Simulation summary

crystal  symmetry  case  functional  remark  calculated band gap [eV]  experiment
hexagonal AlB<sub>2</sub>N<sub>3</sub>  P6<sub>3</sub>/mmc, no. 194  -  DFT-PBE  -  2.33  -
delafossite CuAlO<sub>2</sub>  R-3m, no. 166  -  DFT-PBE  -  1.88  -
BeGeP2  I-42d  +1.5% uniaxial strain along [001]  SCAN  -  1.13  -
hexagonal AlBNP  P-6m2, no. 187  -  r2SCAN+D3(BJ)  -  0.52  -
zinc-blende InAs  F-43m, no. 216  -  PBE0  -  0.52  band gap 0.35 eV (298 K)
Ir2ClBr5  Amm2  -  DFT (r2SCAN)  -  1.46  -
KC  I41/acd  -  PBE+D4  -  3.29  -
monoclinic Ga<sub>3</sub>AlP<sub>3</sub>As  Cm, no. 8  +3% biaxial strain in the (001) plane  HSE06@PBE  -  1.67  -
monoclinic GaAlN<sub>2</sub>  Cm, no. 8  -  DFT-PBE  -  2.78  -
tetragonal Ga<sub>3</sub>AlAs<sub>4</sub>  P-4m2, no. 115  +2% biaxial strain in the (001) plane  PBE0+D4  -  1.86  Ga0.75Al0.25As (alloy, F-43m): band gap 1.81 eV (film, 300 K, direct, reflectivity)
B1 MgS  -  -  GW (G0W0@PBE)  -  4.28  -
orthorhombic BaCuF<sub>4</sub>  Cmc2<sub>1</sub>, no. 36  -1% uniaxial strain along [001]  DFT (LDA)  doubtful  0.00  -